Calculated properties

With rVV10, we obtain for hexagonal WSeTe (space group P63mc) a calculated band gap of 0.78 eV. Calculations on tetragonal Be3MnCoZn3 (space group P-4m2) with LDA yield a lattice constant a of 3.493 Å, a lattice constant c of 6.721 Å, a density of 6.827 g/cm³, a mean distance to the nearest neighbour of 2.383 Å and a mean distance from Mn to its 12 nearest neighbours of 2.485 Å.